First-principles data

Within r²SCAN, the Ru2GeSi(100) surface (P2_1) (14.4 Å thick film) is found to have a workfunction of 4.59 eV.

the CoAl2Ru(110) surface (Fm-3m) (6.2 Å thick film) was studied in PBEsol, where its average DOS within approximately ±0.2 eV of the Fermi level equals 1.074 states/eV per atom.